formula  case  theory  remark  result
a free-standing (100) film of 8 cation layers cut from anatase (I41/amd) TiO2  2×1 cell, with 2 × (O replaced by 2 Cl) on each face per 72 Å² cell  r²SCAN+rVV10  not checked against measurements; the k-mesh can miss a band edge  ionisation energy (mean of both faces) 8.48 eV; electron affinity (mean of both faces) 5.83 eV; calculated band gap (counting any surface states) 2.65 eV
a free-standing (101) film of 6 cation layers cut from tetragonal (P42/nmc) HfO2  indexed on a 3.6 × 3.6 × 5.2 Å cell, with 2 H2O taken up on each face, doped with 2 La for Hf and 1 O vacancy per 45 Å² cell, dopants in the middle layers  one-shot HSE06 on r²SCAN+rVV10 orbitals and geometries  not checked against measurements; the doped film is only metastable; sensitive to the arrangement of H; the k-mesh can miss a band edge  ionisation energy (face with the higher vacuum level before doping) 7.14 eV; ionisation energy (face with the lower vacuum level before doping) 7.70 eV; electron affinity (face with the higher vacuum level before doping) 1.66 eV; electron affinity (face with the lower vacuum level before doping) 2.22 eV; calculated band gap (counting any surface states) 5.48 eV
M-phase (P21/c) ZrO2 (001) film with 6 layers of metal ions and vacuum on both sides  2×1 cell, bare, doped with 1 N for O and 1 F for O per 54 Å² cell, dopants in the middle layers  r²SCAN+rVV10  not checked against measurements; the k-mesh can miss a band edge  ionisation energy (face with the higher vacuum level) 7.88 eV; ionisation energy (face with the lower vacuum level) 7.75 eV; electron affinity (face with the higher vacuum level) 3.95 eV; electron affinity (face with the lower vacuum level) 3.82 eV; calculated band gap (counting any surface states) 3.93 eV
polar o-phase (Pca21) Hf0.5Zr0.5O2 (101) film with 8 layers of metal ions and vacuum on both sides  c-axis polarization, alternating hafnium and zirconium planes, HCl uptake of 3 per 37 Å² per side  r²SCAN+rVV10  the same calculation in HSE06 missed its lab check; it may have no barrier to the lower form; sensitive to the arrangement of H; only metastable; the k-mesh can miss a band edge  ionisation energy (from the bulk band edge, polarization's positive face) 8.52 eV; ionisation energy (from the bulk band edge, polarization's negative face) 9.01 eV
polar o-phase (Pca21) Hf0.5Zr0.5O2 (100) film with 6 layers of metal ions and vacuum on both sides  polar axis along c, Hf and Zr occupying alternate planes, 1×2 surface supercell, bare, 2 Lu dopant(s) on Hf sites + 1 O vacancy per 51 Å², dopants in the central layers of the film  one-shot HSE06 on r²SCAN+rVV10 orbitals and geometries  not checked against measurements; the k-mesh can miss a band edge; 4f levels left out  ionisation energy (face with the higher vacuum level before doping) 8.23 eV; ionisation energy (face with the lower vacuum level before doping) 8.42 eV; electron affinity (face with the higher vacuum level before doping) 2.95 eV; electron affinity (face with the lower vacuum level before doping) 3.14 eV; calculated band gap (counting any surface states) 5.28 eV
a free-standing (-111) film of 6 cation layers cut from monoclinic (P21/c) ZrO2  2×1 cell, bare, doped with 1 Si for Zr per 89 Å² cell, dopants in the outermost cation layer  one-shot HSE06 on r²SCAN+rVV10 orbitals and geometries  not checked against measurements; the k-mesh can miss a band edge  ionisation energy (face near the dopants) 7.99 eV; ionisation energy (far face) 7.59 eV; electron affinity (face near the dopants) 2.90 eV; electron affinity (far face) 2.50 eV; calculated band gap (counting any surface states) 5.09 eV
unsupported (101) nanosheet comprising 6 cationic layers of t-Hf0.5Zr0.5O2 (P42/nmc)  indexed on a 3.6 × 3.6 × 5.2 Å cell, Hf and Zr in alternate planes, bare, doped with 1 Ce for Hf per 45 Å² cell, dopants in the second cation layer  r²SCAN+rVV10  not checked against measurements; the k-mesh can miss a band edge  ionisation energy (face near the dopants) 7.09 eV; ionisation energy (far face) 7.15 eV; electron affinity (face near the dopants) 5.11 eV; electron affinity (far face) 5.17 eV; calculated band gap (counting any surface states) 1.98 eV
polar o-phase (Pca21) HfO2 (111) film with 6 layers of metal ions and vacuum on both sides  polar axis c, with 1 × (OH⁻ added on the positive face and H⁺ added on the negative face), doped with 1 Si for Hf per 45 Å² cell, dopants in the outermost cation layer at the polarization's negative face  one-shot HSE06 on r²SCAN+rVV10 orbitals and geometries  not checked against measurements; includes a lasting rearrangement of the host; sensitive to the arrangement of H; the k-mesh can miss a band edge  ionisation energy (polarization's positive face) 7.28 eV; ionisation energy (polarization's negative face) 7.62 eV; electron affinity (polarization's positive face) 1.92 eV; electron affinity (polarization's negative face) 2.26 eV; calculated band gap (counting any surface states) 5.36 eV
M-phase (P21/c) ZrO2 (001) film with 6 layers of metal ions and vacuum on both sides  bare 2×1 supercell of 54 Å² with 1 La substituting for Zr and 1 interstitial H, dopants at mid-film  r²SCAN+rVV10  not checked against measurements; the k-mesh can miss a band edge  ionisation energy (face with the higher vacuum level) 8.12 eV; ionisation energy (face with the lower vacuum level) 7.96 eV; electron affinity (face with the higher vacuum level) 3.95 eV; electron affinity (face with the lower vacuum level) 3.78 eV; calculated band gap (counting any surface states) 4.18 eV
a free-standing (101) film of 6 cation layers cut from tetragonal (P42/nmc) Hf0.5Zr0.5O2  indexed on a 3.6 × 3.6 × 5.2 Å cell, Hf and Zr in alternate planes, with 2 H2O taken up on each face, doped with 1 Sr for Hf and 1 O vacancy per 45 Å² cell, dopants in the second cation layer at the face with the higher vacuum level before doping  r²SCAN+rVV10  not checked against measurements; includes a lasting rearrangement of the host; sensitive to the arrangement of H; the k-mesh can miss a band edge  ionisation energy (face with the higher vacuum level before doping) 5.67 eV; ionisation energy (face with the lower vacuum level before doping) 6.91 eV; electron affinity (face with the higher vacuum level before doping) 1.36 eV; electron affinity (face with the lower vacuum level before doping) 2.60 eV; calculated band gap (counting any surface states) 4.31 eV
M-phase (P21/c) ZrO2 (-111) film with 6 layers of metal ions and vacuum on both sides  unpassivated, 44 Å² cell containing 1 Be_Zr and 1 oxygen vacancy, dopants in the first cation layer at the surface  r²SCAN+rVV10  not checked against measurements; the k-mesh can miss a band edge  ionisation energy (face near the dopants) 7.03 eV; ionisation energy (far face) 6.77 eV; electron affinity (face near the dopants) 3.20 eV; electron affinity (far face) 2.94 eV; calculated band gap (counting any surface states) 3.83 eV
a free-standing (0001) film of 6 cation layers cut from hexagonal (P-3m1) La2O3  indexed on a 3.9 × 3.9 × 6.1 Å cell, 2×2 cell, bare, doped with 1 Y for La per 53 Å² cell, dopants in the second cation layer  one-shot HSE06 on r²SCAN+rVV10 orbitals and geometries  not checked against measurements; the k-mesh can miss a band edge  ionisation energy (face near the dopants) 6.33 eV; ionisation energy (far face) 6.31 eV; electron affinity (face near the dopants) 0.87 eV; electron affinity (far face) 0.85 eV; calculated band gap (counting any surface states) 5.46 eV
free-standing rutile (P42/mnm) SnO2(110) slab with 4 cation layers  2×1 cell of area 43 Å², 2 O added to each side in a peroxo configuration  one-shot HSE06 on r²SCAN+rVV10 orbitals and geometries  not checked against measurements; the k-mesh can miss a band edge  ionisation energy (mean of both faces) 8.30 eV; electron affinity (mean of both faces) 6.48 eV; calculated band gap (counting any surface states) 1.82 eV
M-phase (P21/c) Hf0.5Zr0.5O2 (-111) film with 6 layers of metal ions and vacuum on both sides  Hf and Zr in alternate planes, bare, doped with 1 La for Hf and 1 F for O per 44 Å² cell, dopants in the middle layers  r²SCAN+rVV10  not checked against measurements; the k-mesh can miss a band edge  ionisation energy (face with the higher vacuum level) 6.83 eV; ionisation energy (face with the lower vacuum level) 6.47 eV; electron affinity (face with the higher vacuum level) 3.19 eV; electron affinity (face with the lower vacuum level) 2.83 eV; calculated band gap (counting any surface states) 3.65 eV
M-phase (P21/c) HfO2 (-111) film with 6 layers of metal ions and vacuum on both sides  unpassivated, 44 Å² cell containing 2 Y_Hf and 1 oxygen vacancy, dopants in the first cation layer at the surface  one-shot HSE06 on r²SCAN+rVV10 orbitals and geometries  not checked against measurements; the k-mesh can miss a band edge  ionisation energy (face near the dopants) 6.46 eV; ionisation energy (far face) 7.60 eV; electron affinity (face near the dopants) 1.41 eV; electron affinity (far face) 2.54 eV; calculated band gap (counting any surface states) 5.05 eV
a free-standing (100) film of 8 cation layers cut from rock salt (Fm-3m) ZnO  2×2 cell, with 2 HF taken up on each face per 36 Å² cell  one-shot HSE06 on r²SCAN+rVV10 orbitals and geometries  not checked against measurements; sensitive to the arrangement of H; the k-mesh can miss a band edge  ionisation energy (mean of both faces) 5.34 eV; electron affinity (mean of both faces) 2.59 eV; calculated band gap (counting any surface states) 2.75 eV
M-phase (P21/c) ZrO2 (111) film with 6 layers of metal ions and vacuum on both sides  unpassivated, 49 Å² cell containing 2 Al_Zr and 1 oxygen vacancy, dopants in the first cation layer at the surface  r²SCAN+rVV10  not checked against measurements; the k-mesh can miss a band edge  ionisation energy (face near the dopants) 7.30 eV; ionisation energy (far face) 7.03 eV; electron affinity (face near the dopants) 3.20 eV; electron affinity (far face) 2.92 eV; calculated band gap (counting any surface states) 4.10 eV
isolated ZnO(10-10) slab of 6 cation planes built from the P6_3mc wurtzite phase  p(2×1), clean surfaces, 1 substitutional In at Zn sites with 1 N at O sites per 34 Å² cell, dopants in the surface cation layer  one-shot HSE06 on r²SCAN+rVV10 orbitals and geometries  not checked against measurements; the k-mesh can miss a band edge  ionisation energy (face near the dopants) 6.76 eV; ionisation energy (far face) 6.84 eV; electron affinity (face near the dopants) 4.49 eV; electron affinity (far face) 4.57 eV; calculated band gap (counting any surface states) 2.27 eV